{"formula": "hexagonal intermetallic Tb9Mo4Fe", "sg": "P6_3/mmc", "xc": "GGA-PBE", "remark": "4f levels left out", "calculated E_CBM − E_VBM over the mesh k-points only (may exceed the true E_g, taken as 0 if below 0.1 eV) [eV]": 0.00}